Simulation summary

We ran r2SCAN on a Zn atom (bonded to 4 O; 2.85 Å from the defect) at an O vacancy holding one H (charge +1; as H on metal; the missing O was bonded to 1 In and 3 Zn; nearest metals Zn at 1.7 Å, In at 1.9 Å, Zn at 2.2 Å, Zn at 2.7 Å and In at 3.3 Å) in amorphous ternary oxide containing indium and zinc in a mole ratio of 1 to 2 (remark: not checked against measurements; a learned potential made the glass; without the cell's charged background, about 0.2 eV higher per unit of positive charge; with the core hole its sign may differ) and found that its initial-state Zn 1s core-level shift (CLS) from the mean Zn binding energy in the defect-free film is 0.19 eV and its initial-state chemical shift of the Zn 1s XPS binding energy from the same atom's defect-free value is 0.04 eV.